Calculated properties

Mo-on-Mo(111) thermal ALD (precursor: Mo(N(CH3)2)4, reactant: B2H6), doses: 10 Pa for 2 s then 100 Pa for 10 s, with 5 s purges
functional: a mean-field microkinetic model on optB88-vdW//rev-vdW-DF2 (worse than guessing on published processes)
remark: this model missed its lab check; the model has no sink for the precursor's carbon, so any that stays limits growth; saturation is unsure, as dense layers rebuild the surface; no growth of Mo, with solid BN favoured; that may be false, as this functional puts deposition too far uphill
net Mo gain per ALD cycle at a substrate temperature of 100 °C: 0.00 atoms/nm²

clean Au(111) single-crystal surface, ordered monolayer of the phosphonic acid C4H11O3P (R-PO(OH)2 → RPO3* + H2, R = butyl), surface density 3.43 molecules per nm², 1 in each cell
functional: BEEF-vdW on rev-vdW-DF2 geometries
remark: not checked against measurements; without the herringbone reconstruction
monolayer formation energy per molecule from the uncoated substrate and the vapor (negative values favorable): 1.54 eV
work function of the surface without the monolayer: 5.35 eV

excess chlorine atom in a-Ta50N32O18, before zero-point correction, for one supercell, atom in its lowest-energy position 2.47 Å, 2.55 Å, 2.75 Å and 2.77 Å from four nearby Ta atoms
functional: PBEsol on rescaled r²SCAN geometries
remark: not checked against measurements; a cell of the glass isn't fully settled; a most stable site has a host atom moved to another place, and a lower one may have been missed; a learned potential made the glass
solution energy E_s per dissolved atom at the energetically preferred site, from Cl2 gas: -1.85 eV

Ru(10-10) with a terrace O coverage of 1.1 nm⁻², etch step *Ru + *O → RuO(g) (the Ru is an adatom, and takes O from the terrace), cell area 0.92 nm²
functional: RPBE//r²SCAN+rVV10
remark: not checked against measurements; its electronic state is in doubt; r2SCAN+rVV10's magnetism here may be an artefact; the open-shell product is less sure
reaction energy to the separated products: 5.18 eV

interstitial H near the interface of SiO2 on Si0.5Ge0.5(001) strained to Si, 8.6 Å into the Si0.5Ge0.5 from interface 1, bonded to 1 Ge + 1 Si at charge +1, bonded to 1 Si at charge -1
functional: HSE06
remark: one site in one model; a metastable level; includes a wider rearrangement of the stack; this method missed its lab check
thermodynamic charge transition level ε(+1/0) referenced to the Si0.5Ge0.5 valence band maximum: 0.56 eV
energy from the +1/0 defect transition level up to the Si0.5Ge0.5 CBM: 0.18 eV
thermodynamic transition level ε(+1/0) relative to the valence band maximum of amorphous SiO2: 4.52 eV
separation between the amorphous SiO2 conduction-band edge and the +1/0 trap level, E_C − E_t: 2.95 eV

bare Ge(100) slab with p(2×2) dimer buckling, surface Ge atom (bonded to 3 Ge, and to O of the adsorbate; 0.6 Å below the adsorbate-free surface's top heavy atom) beside intact adsorbed acetone, areal coverage of 0.78 per square nanometer
functional: r²SCAN ΔSCF on r²SCAN+rVV10 geometries
remark: a 3p hole stands in for the 3d one
Ge 3d5/2 BE (vs. E_vac of the adsorbate-free surface, one-point calibration to experiment): 33.90 eV
Ge 3d5/2 core-level shift with respect to the substrate line: 0.11 eV
ΔBE_initial(Ge 3d5/2) vs. substrate peak: -0.07 eV
final-state component of the Ge 3d5/2 CLS (referenced to the substrate line): 0.18 eV

TiN (Fm-3m), interstitial Ir
functional: optB86b-vdW on r²SCAN geometries
remark: not checked against measurements
E_sol(Ir) vs. bulk Ir: 10.70 eV

one Ge atom filling a monovacancy 2.2 Å beneath the Ti(0001) surface
functional: r²SCAN+rVV10 on rescaled rev-vdW-DF2 geometries
remark: the same calculation in rev-vdW-DF2 missed its lab check on pure metals; magnetic, but relaxed without spin
substitutional formation energy E_form (Ge supplied by solid germanium, Ti removed to solid titanium): -1.46 eV
E_segr from a like site at 4.5 Å depth to this site (negative if exothermic): 0.26 eV

amorphous In-Ga-Zn oxide (In:Ga:Zn = 3:1:1), O atom (bonded to 2 In and 1 Zn at 1.88 to 2.13 Å), defect-free, quenched sample 8
functional: r²SCAN with semicore states
remark: such values missed their lab check; a learned potential made the glass
NQCC C_Q for ¹⁷O: 4.43 MHz

RuSi (Pm-3m, #221), vacancy-mediated copper diffusion, substitutional on the Ru site, paired with V_Ru
functional: r2SCAN
q_Bader(Cu) at the transition state: -0.10 e
magnetic moment of Cu at the transition state: 0 μB
relaxation volume at the saddle point: 3.1 Å3
shortest Cu-Si interatomic distance at the saddle point: 2.44 Å
shortest Cu-Ru interatomic distance at the saddle point: 2.76 Å

InAlP2 (P-4m2) with a substitutional Cd concentration of 6.8×10²⁰/cm³ (6.25% of Al lattice sites), ordered-alloy model, periodic arrangement of neutral dopant atoms, cell size and shape as in the undoped r2SCAN bulk
functional: r2SCAN
remark: not checked against measurements
mean linear strain ε_lin if the fixed-cell constraint were released: 0.225 %
c-axis lattice strain upon cell relaxation: 0.248 %
stress-free strain perpendicular to c: 0.214 %
lattice strain Δa/a_0 normalised by the number of dopant atoms per unit volume: 3.31 Å3
theoretical ΔE_g from dopant-induced strain only: 0.011 eV

Zr2Al2O7 glass, reaction Zr-O + H2 → Zr-H + H-O of one molecule with one Zr-O bond, one 2.12 Å bond, chosen for its low-lying saddle point, between the attacked Zr (bonded to 6 O) and the leaving O (bonded to 2 Al and 1 Zr, at 108° and 130° to the bond)
functional: r²SCAN on r²SCAN+rVV10 geometries
remark: barely checked against measurements; a learned potential made the glass; probably about 0.2 eV too low, to judge by coupled cluster on molecules; the search is unsure in glasses with a metal; the attacked bond doesn't fully break
E(TS) − E(free molecule) − E(empty glass): 1.30 eV
activation energy relative to the molecule's lowest-energy state next to the bond: 0.81 eV

first transition state in the aqueous cleavage of the Si-O bond of SiF3-OZr(OH)3 (a cluster model of a silicate of Zr) by HF, 3 further explicit waters, etchant at 1 mol/L, associative path; at this point: Si-F forms
functional: B3LYP-D4/C-PCM
Si(central)–O(leaving) bond length: 1.578 Å
magnitude of the imaginary wavenumber: 81 1/cm
Si···F distance for the bond being formed: 2.415 Å
∠(incoming group···central atom–leaving group): 83 degrees

zinc-blende InP, carbon-vacancy pair (CP–VP), charge 0, C1 symmetry, local vibrational mode: the 2nd highest of 3
functional: r2SCAN
¹²C→¹³C isotope shift of the harmonic frequency for the defect's C atom: -19.8 1/cm

baddeleyite-type HfO2, fluorine-yttrium pair (FO–YHf), charge -1, spin 1/2, on the O site with 3 Hf at a mean 2.08 Å, about C1 symmetry, nucleus: Hf with 7 O at 2.07 to 2.25 Å, 3.19 Å from the atom with the most spin
functional: PBEsol on HSE06 geometries
integrated spin magnetization in the atom's Voronoi volume: 0.144 electrons

aqueous oxidation of the Si-P bond of SiH2(OH)-PH2 (a cluster model of phosphorus-doped silicon) by H2O2 with HCl, 3 further explicit waters, etchant at 1 mol/L, its parts already together, a second alternative to the lowest path found, multistep oxidation
functional: PBE0-D3(BJ)/SMD//B3LYP-D4
remark: this method missed its lab check
effective activation Gibbs energy at 25 °C (maximum rise above the lowest preceding minimum, reactants included): 79.7 kJ mol⁻¹

the gas-phase protolysis MoCp2Cl2 + CH3OH → Mo(CH3O)CpCl2 + CpH
functional: PBE0-D3(BJ)//ωB97X-D3(BJ)
remark: the same calculation in ωB97M-V missed its lab check on transition metals' reaction enthalpies
ΔH of reaction at 298 K: 59.9 kJ mol⁻¹

the gas-phase dissociative ionization e⁻ + SeCl(NEt2) → SeCl + NEt2⁺ (rearranged) + 2 e⁻
functional: PBE0-D3(BJ)//ωB97X-D3(BJ)
remark: not checked against measurements
thermodynamic energy threshold E_thr at 0 K: 7.43 eV

NiAl (CsCl structure) Σ3 (111)[1-10] STGB containing W substituted for Ni, boundary loaded with 1.76 solute atoms per nm²
functional: PBEsol + Landauer transport
remark: the same calculation in r2SCAN missed its lab check on pure metals' clean boundaries; may not be converged
solute contribution to the specific grain boundary resistance: 0.372 fΩ m²
Sharvin-corrected specific resistance: 1.05 fΩ m²
mean reflection coefficient for electrons: 53.2 %
Landauer conductance per unit area: 0.5064 ×10¹⁵ S/m²

GaSb (F-43m), in compression along [111], other stresses relaxed
functional: r2SCAN
stored elastic energy at 0.8% strain in compression: 0.6 meV atom⁻¹
stored elastic energy at 2% strain in compression: 3.7 meV atom⁻¹
stored elastic energy at 4% strain in compression: 15.2 meV atom⁻¹
stored elastic energy at 6% strain in compression: 34.6 meV atom⁻¹
stored elastic energy at 8% strain in compression: 61.8 meV atom⁻¹
stored elastic energy at 10% strain in compression: 96.3 meV atom⁻¹

hexagonal GaN, calcium-calcium pair (CaGa–CaGa), charge -1, spin 1/2, about Cs symmetry, nucleus: N with 2 Ga at 1.91 Å and 2 Ca at 2.24 to 2.29 Å, with the most spin
functional: PBEsol on HSE06 geometries
¹⁴N isotropic hyperfine coupling constant: 12.9 MHz
¹⁴N anisotropic hyperfine constant b (A∥ = a + 2b): 24.7 MHz
¹⁴N NQCC: 2.80 MHz
integrated spin magnetization in the atom's Voronoi volume: 0.547 electrons

zinc-blende GaP, tantalum-on-gallium substitution (TaGa), charge 0, spin 1, about Td symmetry, nucleus: Ta with 4 P at 2.42 to 2.43 Å, part of the defect and with the most spin
functional: HSE06
remark: transition-metal guests' couplings missed their lab check; much of the isotropic part may be the PAW potential's error; the PAW potential made test molecules' isotropic parts too large; the orbital term is left out, and may be large; the isotropic part lacks core polarization; in a test radical the isotropic part was over 25% off the all-electron value
¹⁸¹Ta isotropic hyperfine constant a: -145 MHz

antipolar orthorhombic (Pbca) Hf0.5Zr0.5O2 with Y on 12.5% of the cation sites and compensating vacancies on 3.12% of the O sites, clamped to the polar phase's (111) plane at -2% biaxial strain, in its own lowest orientation, one quasi-random Hf14Zr14Y4O62 cell
functional: r²SCAN+rVV10
effective number of nearest neighbors of O: 3.4
average bond distance of O to its bonded neighbors: 2.134 Å

gaseous Ni(tmeda)ClF, tmeda: tetramethylethylenediamine
functional: ωB97M-V//ωB97X-D3(BJ)
2S + 1 of the lowest-energy spin state: 3